Simulation summary

NiZrS2 (C2/m)
functional: r2SCAN
theoretical density: 5.22 g/cm³
energy relative to competing phases: 11 meV/atom
cohesive energy per atom: 5.42 eV atom⁻¹
DOS(E$_{F}$): 0.07 per eV per atom

Mn3Rh4Ge (I4/mmm)
functional: r2SCAN
theoretical density: 9.73 g/cm³
energy relative to competing phases: -3 meV/atom
cohesive energy per atom: 4.96 eV atom⁻¹
DOS(E$_{F}$): 0.52 per eV per atom

CsBi(SO$_{4}$)$_{2}$ (P$\bar{3}$)
functional: r2SCAN
theoretical density: 4.24 g/cm³
energy relative to competing phases: 31 meV/atom
cohesive energy per atom: 4.29 eV atom⁻¹

Sr$_{2}$Ca$_{3}$Pb$_{3}$ (P6$_{3}$/mcm)
functional: r2SCAN+rVV10
theoretical density: 5.36 g/cm³
cohesive energy per atom: 3.12 eV atom⁻¹
DOS(E$_{F}$): 0.96 per eV per atom

Mn$_{2}$ReO$_{6}$ (P4$_{2}$/mnm)
functional: r2SCAN+rVV10
theoretical density: 7.02 g/cm³
energy relative to competing phases: 14 meV/atom
cohesive energy per atom: 5.51 eV atom⁻¹
DOS(E$_{F}$): 0.19 per eV per atom

Sr$_{2}$CdBi$_{2}$ (Cmc2$_{1}$)
functional: r2SCAN+rVV10
theoretical density: 6.72 g/cm³
energy relative to competing phases: -10 meV/atom
cohesive energy per atom: 2.95 eV atom⁻¹

TiVB$_{4}$ (R$\bar{3}$m)
functional: r2SCAN
theoretical density: 4.67 g/cm³
energy relative to competing phases: 58 meV/atom
cohesive energy per atom: 6.57 eV atom⁻¹
DOS(E$_{F}$): 0.16 per eV per atom

Hg$_{3}$PtO$_{2}$Br$_{2}$ (C2/c)
functional: r2SCAN+D4
theoretical density: 10.11 g/cm³
energy relative to competing phases: 133 meV/atom

Rb$_{2}$CoPdCl$_{6}$ (P$\bar{3}$m1)
functional: r2SCAN+U+rVV10
theoretical density: 3.74 g/cm³
energy relative to competing phases: 6 meV/atom

selenospinel CuRh$_{2}$Se$_{4}$
functional: r2SCAN
theoretical density: 7.11 g/cm³
energy relative to competing phases: -40 meV/atom
cohesive energy per atom: 4.04 eV atom⁻¹
DOS(E$_{F}$): 0.75 per eV per atom

SrN (C2/m)
functional: r2SCAN
theoretical density: 3.95 g/cm³
energy relative to competing phases: -29 meV/atom
cohesive energy per atom: 3.97 eV atom⁻¹

CsCl-type CsI (Pm$\bar{3}$m)
functional: r2SCAN+rVV10
theoretical density: 4.62 g/cm³
energy relative to competing phases: -305 meV/atom
cohesive energy per atom: 2.92 eV atom⁻¹
measured: density 4.53 g/cm³ (undoped), cohesive energy 124.7 kcal/mol